Calculated properties

CdZn3SnO6 (R3m), neutral O vacancy (next to 1 Zn), 33-atom cell, from the pure elements by r²SCAN+D3(BJ) => ΔEf 3.18 eV
wolframite-type MgMoO₄ (P2/c), P replacing O (next to 1 Mg and 2 Mo), 12.5% P by BLYP => net spin magnetisation per cell 1 Bohr magnetons, largest local spin magnetic moment μ_spin 0.639 Bohr magnetons